Within r²SCAN, Cu3La2AlO6 (space group C2/m) is found to have a mean nearest-neighbour (NN) distance of aluminum for a coordination number of 6 of 1.951 Å and a mean nearest-neighbour (NN) distance of lanthanum for a coordination number of 6 of 2.437 Å.